DFT-LDA predicts that monoclinic AuClF (C2/c, monoclinic) (remark: doubtful: it includes the strain energy of another functional's geometry) has an excess enthalpy over a mechanical mixture of Cmce AuF2 and Cmce AuCl2 of -7.903 meV/atom.